{"formula": "InAl3N2As2", "sg": "P3m1", "case": "at 10 GPa", "xc": "hybrid DFT (HSE06)", "average DOS within approximately ±0.2 eV of the Fermi level [states/eV per atom]": 0.040}
{"formula": "tetragonal ZnBeTe2", "sg": "P-4m2", "xc": "PET-OMat-S+D3(BJ) (machine-learned potential)", "mean phonon thermal conductivity κ_ph at a temperature of 300 K [W m⁻¹ K⁻¹]": 20.53, "phonon thermal conductivity κ_ph in the plane normal to c at 300 K [W m⁻¹ K⁻¹]": 21.79, "c-axis lattice thermal conductivity at 300 K [W m⁻¹ K⁻¹]": 18.02, "average κ_L at 300 K (isotopically pure) [W m⁻¹ K⁻¹]": 22.19}
{"formula": "Hf2ZrTaN4", "sg": "Pmm2", "xc": "TM", "atomic volume [Å^3/atom]": 11.3}
{"formula": "ZrTi3F8", "sg": "R3m", "xc": "PET-MAD-S 1.6+D3(BJ) (machine-learned potential)", "atomic volume [Å^3/atom]": 12.3}
{"formula": "ZrVB4", "sg": "P6/mmm", "xc": "RPA@r²SCAN", "enthalpy of formation [eV per atom]": -0.84}
{"formula": "tetragonal SnScAl2", "sg": "P4/mmm", "xc": "DFT (PBEsol)", "average DOS within approximately ±0.2 eV of the Fermi level [states/eV per atom]": 0.520, "polarization-averaged intraband plasma energy [eV]": 6.904, "unscreened plasma energy in the basal plane [eV]": 6.656, "bare c-axis plasma frequency ω_p,c [eV]": 7.376, "mean ρ_0 × λ over crystal directions [10⁻¹⁶ Ω m²]": 9.246, "basal-plane resistivity scaling figure of merit (ρ_0λ) [10⁻¹⁶ Ω m²]": 10.11}
{"formula": "tetragonal Cu2Pd3V", "sg": "P4/mmm", "xc": "PET-MAD-S 1.6 (machine-learned potential)", "bulk modulus B [GPa]": 153}
{"formula": "hexagonal Au2TiMgSi2", "sg": "P-6m2", "xc": "MACE-MPA-0 (machine-learned potential)", "remark": "without LO-TO splitting", "top zone-centre optical mode [cm⁻¹]": 264}
{"formula": "rhombohedral Zn3FeTi2", "sg": "R-3m", "xc": "DFT (PBEsol)", "remark": "doubtful", "θ_D from the mean sound velocity [K]": 467.5}
{"formula": "hexagonal Ag3Ni2Ti3", "sg": "P-62m", "xc": "MACE-MPA-0 (machine-learned potential)", "bulk modulus B [GPa]": 114}
{"formula": "rhombohedral ordered AlAs0.4Sb0.6", "sg": "R3m", "xc": "AM05", "electron band mass [m_0]": 0.10}
{"formula": "tetragonal hafnium oxide", "sg": "P42/nmc", "case": "ε_biax = -2.4% in the (001) plane", "expt.": "unstrained HfO2 (phase not stated): smallest direct gap = 5.9 eV", "xc": "hybrid DFT (HSE06)", "calculated direct gap E_g,dir [eV]": 6.482}